DFT results

With DFT (r2SCAN), we obtain for Nb₃ZrO₈ [#65] (+3.6% biaxial strain in the (010) plane) an a-axis length of 7.336 Å, a cell length b of 9.764 Å, a cell parameter along the c axis of 3.668 Å, a volumetric mass density of 6.295 g/cm^3, an average nearest-neighbor distance of 2.190 Å and a minimum first-shell coordination distance d_min of Zr of 2.224 Å.